Calculated properties

formula & symmetry & case & functional & remark & result \\
\hline
GaMnIrFe & F$\bar{4}$3m, cubic & - & PBEsol & - & density of states within about 0.4 eV of the Fermi level 0.911 states/eV per atom; spin polarisation near the Fermi level -17.08 %; largest spin moment on one atom 2.839 μB; magnetocrystalline anisotropy (positive for an easy axis) 0.000 meV/atom; magnetocrystalline anisotropy per volume (positive for an easy axis) 0.000 MJ/m³; orbital moment of the most magnetic element 0.050 μB \\
Co$_{2}$Si$_{3}$ (0001) surface & P$\bar{3}$m1, trigonal & 9.3 Å thick film & HLE17 & doubtful: a missing or small moment may come from starting with too little spin, or none & density of states within about 0.2 eV of the Fermi level 0.739 states/eV per atom \\
Ba2Al & P-62m & - & r2SCAN & - & formation energy -0.09 eV per atom \\
Ga$_{2}$ZnPdSc$_{4}$ (11$\bar{2}$0) surface & R$\bar{3}$m, rhombohedral & 11.7 Å thick film & r²SCAN+D3(BJ)-ATM & - & density of states within about 0.2 eV of the Fermi level 0.610 states/eV per atom \\
HgAg$_{2}$GeSSe$_{3}$ & Cm, monoclinic & - & r2SCAN & - & lattice constant a 8.241 Å; lattice constant b 8.306 Å; lattice constant c 7.236 Å \\
Mo$_{3}$TaS$_{4}$Te$_{4}$ & Pm, monoclinic & I-for-Te substitution (site 3 of 4), substitution level 1/8 & HSE06 & doubtful: it includes the strain energy of another functional's geometry & substitution energy -0.15 eV \\
MgLaPdSi2 & I-4m2 & - & optB88-vdW & - & density of states within about 0.4 eV of the Fermi level 0.255 states/eV per atom \\
InNi$_{5}$ (100) surface & Cmmm, orthorhombic & 3.6 Å thick film & AM05 & - & magnetic moment 0.39 μB per atom \\
TaTe4 & C2/c & As substituting for Ta, 1 in 6 & HSE06 & doubtful: it includes the strain energy of another functional's geometry & substitution energy 2.60 eV \\
AuTa$_{4}$SiC$_{2}$ & P$\bar{6}$m2, hexagonal & Cd-for-Au substitution, substitution level 1/4 & OFR2 & - & density of states within about 0.4 eV of the Fermi level 0.419 states/eV per atom \\
ZrPdAs$_{2}$ & - & (100)-oriented film, film thickness ~8 Å, plane indexed on the ordered lattice & r2SCAN & - & work function 4.67 eV \\
IrLa$_{2}$MgO$_{6}$ & P2$_{1}$/c, monoclinic & - & r2SCAN & - & magnetic moment 0.10 μB per atom \\